According to r2SCAN, RuOs₃Al₁₂ (Amm2) (carriers: electrons, per-atom: 0.05) has a r2SCAN-calculated critical temperature for superconductivity at an electron doping level of 0.05 per atom of 13.8 K, a superconducting Tc from an anisotropic r2SCAN calculation with 0.05 extra electrons/atom of 13.5 K, a r2SCAN λep at 0.05 e⁻/atom doping of 1.08 and a logarithmic moment ω_log of the r2SCAN Eliashberg spectral function at a doping level of 0.05 e⁻/atom of 15.0 meV.